SrLa2Ga2O7 [I4/mmm]; DFT-r2SCAN; high-frequency dielectric constant ε∞ (r2SCAN) 4.30
BeMnWBr7 [C222_1, #20]; r2SCAN+U+rVV10; net magnetic moment μ 0.0 μB per atom
AgVF7 [P-1, #2]; r2SCAN+U; net magnetic moment μ 0.0 μB per atom
Cu2ZrCl6 [R-3, #148]; HSE06+D3; calculated energy band gap 3.0 eV
CuMnO4 [Cmcm]; DFT-r2SCAN; volume 11 Å³ per atom
CrNi2B4 [Immm, #71]; DFT-r2SCAN; calculated energy band gap 0.0 eV
KCuF4 [Cmcm, #63]; DFT-r2SCAN; volume 14 Å³ per atom
Li2NbO3 [C2/m, #12]; r2SCAN+D4; mass density 4.53 g/cm^3
La2LuAlO6 [C2/m, #12]; DFT-HSE06; calculated Eg (direct) 5.48 eV
GaAlPoTe4 [I-4, #82]; DFT-r2SCAN; high-frequency dielectric constant ε∞ (r2SCAN) 11.24
NaMoOF2 [C2/c, #15]; DFT-r2SCAN; mass density 4.59 g/cm^3; cohesion energy 4.53 eV atom⁻¹
Gd2O2Te [I4/mmm, #139]; DFT-r2SCAN; mass density 7.95 g/cm^3; energy relative to competing phases -146 meV atom⁻¹; cohesion energy 6.39 eV atom⁻¹